{"compound": "Rb₂CaMgSb₂", "space_group": "P-4m2, no. 115", "system": "at the lattice parameters of Rb₂CaMgBi₂", "method": "HSE06", "bulk modulus B0 [GPa]": 16}
{"compound": "SrCaMg₂Zn₂Ge₄", "space_group": "C222, no. 21", "system": "uniaxial strain ε = -2% along [001]", "method": "r²SCAN", "E(ε) − E(0) [meV/atom]": 2.191, "uniaxial normal stress (compression negative) [GPa]": -1.569}
{"compound": "C₃H₆N₁₀Te₃", "space_group": "P1, no. 1", "system": "under an applied pressure of 2 GPa", "method": "HSE06+D3(BJ)", "V/N [A^3/atom]": 12.0}
{"compound": "CoNi3Pd2", "space_group": "P3m1", "method": "MACE-MPA-0 (machine-learned potential)", "V/N [A^3/atom]": 12.7}
{"compound": "YSc₄GaN₆", "space_group": "P3m1, no. 156", "system": "at the lattice parameters of YSc₄InN₆", "method": "HSE06", "second-order elastic constant C33 [GPa]": 394.6, "second-order elastic constant C44 [GPa]": 85.08, "polycrystalline Poisson's ratio ν (Hill average)": 0.271, "longitudinal wave speed cL in a polycrystal [km s⁻¹]": 7.808, "speed of sound (shear waves, polycrystal) [km s⁻¹]": 4.375, "Debye temperature ΘD from the average sound velocity [K]": 632.9}
{"compound": "Ti4CoCu", "space_group": "P4/mmm", "system": "+1% biaxial strain in the (110) plane", "method": "GGA-PBEsol", "lattice strain Δd/d0 of the (110) planes [%]": -1.035}
{"compound": "HfZrTiSe₆", "space_group": "Cm, no. 8", "method": "HSE06+D3", "computed VBM–CBM gap [eV]": 0.63}
{"compound": "Al₃Se₄", "space_group": "R-3m, no. 166", "method": "r²SCAN+D3(BJ)", "V/N [A^3/atom]": 20.9}